| compound | space group | case | method | min. optical phonon freq. at Γ (imag. as negative) [cm⁻¹] |
|---|---|---|---|---|
| boron nitride (BN) | P-6m2 | (0001) plane strained biaxially by +3% | r2SCAN+rVV10 | 58.23 |
| In3GaSb4 | Pmm2 | - | MACE-MPA-0 (machine-learned potential) | 41.61 |